Computed values

| Compound | System | Theory | Remark | Si_Cu–V_Cu pair migration barrier along [-101] [eV] | Si_Cu–V_Cu pair migration barrier along [1-21] [eV] | Migration energy of the Si interstitial or interstitialcy along [-101] [eV] | Migration energy of the Si interstitial or interstitialcy along [1-21] [eV] |
|---|---|---|---|---|---|---|---|
| Si diffusion along the coincidence interface of Cu(111) with Ru(0001) | matched at 13:12 surface cells, rotated by 16.1°, Ru strained by -2.7% and -2.7% | r²SCAN | this method missed its lab check; an idealized interface | 0.78 | 0.78 | 0.92 | 0.92 |